DFT results

1. cubic HfW2 (110) contact on orthorhombic La2TiO5 (001): r²SCAN+rVV10 with HSE06 band edges (remark: this method failed a lab check: a barrier's change between two metals on one substrate) electron barrier 0.870 eV, hole barrier 4.23 eV
2. tetragonal YSi2 (001) contact on trigonal CaMg2Bi2 (0001): r²SCAN+rVV10 with HSE06 band edges (remark: this method failed a lab check: a barrier's change between two metals on one substrate) electron barrier 1.08 eV
3. CsCl-type VTc (110) contact on orthorhombic ZnCl2 (010): r²SCAN+rVV10 with HSE06 band edges (remark: this method failed a lab check: a barrier's change between two metals on one substrate) electron barrier 1.15 eV, hole barrier 4.42 eV
4. Pm-3m SrTl(110) on F-43m AlP(110): r²SCAN+rVV10 with HSE06 band edges (remark: this method failed a lab check: a barrier's change between two metals on one substrate) electron barrier 0.532 eV, hole barrier 1.73 eV
5. face-centered cubic Pd (111) contact on tetragonal AlInAs2 (100) [zincblende (110)], lattice match 4: r²SCAN+rVV10 with HSE06 band edges (remark: this method failed a lab check: a barrier's change between two metals on one substrate) electron barrier 0.588 eV, hole barrier 0.810 eV
6. cubic CoSi (100) contact on rhombohedral RbLaS2 (10-14): r²SCAN+rVV10 with HSE06 band edges (remark: this method failed a lab check: a barrier's change between two metals on one substrate) electron barrier 1.38 eV, hole barrier 2.05 eV
7. Pm-3m CoGa(110) on Fd-3m C(110): r²SCAN+rVV10 with HSE06 band edges (remark: this method failed a lab check: a barrier's change between two metals on one substrate) electron barrier 3.86 eV, hole barrier 1.45 eV
8. cubic TiRu (110) contact on monoclinic SrBi2O4 (100), lattice match 2: r²SCAN+rVV10 with HSE06 band edges (remark: this method failed a lab check: a barrier's change between two metals on one substrate) electron barrier 0.309 eV, hole barrier 3.22 eV
9. P63/mmc Ta2GaC(0001) on P6/mmm Li3N(10-10): r²SCAN+rVV10 with HSE06 band edges (remark: this method failed a lab check: a barrier's change between two metals on one substrate) electron barrier 0.236 eV, hole barrier 1.77 eV
10. tetragonal MoO2 (100) contact on zinc-blende AgI (110): r²SCAN+rVV10 with HSE06 band edges (remark: this method failed a lab check: a barrier's change between two metals on one substrate) electron barrier 1.98 eV, hole barrier 0.297 eV
11. P63/mmc Ta4AlC3(0001) on R-3c Cr2O3(0001): r²SCAN+rVV10 with HSE06 band edges (remark: this method failed a lab check: a barrier's change between two metals on one substrate) electron barrier 0.968 eV, hole barrier 3.58 eV
12. Pm-3m ScPd3(100) on R-3m NaHoS2(10-14): r²SCAN+rVV10 with HSE06 band edges (remark: this method failed a lab check: a barrier's change between two metals on one substrate; 4f levels left out) electron barrier 0.736 eV, hole barrier 2.37 eV